DFT results

Hf2CO (R-3m) was studied in PBEsol, where its a equals 3.229 Å, its unit-cell parameter c equals 15.87 Å, its density equals 13.38 g/cm3 and its mean distance to the closest neighbouring atom equals 2.257 Å.